DFT results

K2WO3S (No. 2), Nb(W), 1/4 substitution | PBEsol | net spin moment of the cell 1 μB | largest spin moment on one atom 0.399 μB
PdAu2Cu4Sn5 (P3m1), Ni substituting for Cu (site 1 of 4), 1 in 12 | PET-OMat-S (machine-learned potential) | substitution energy -0.44 eV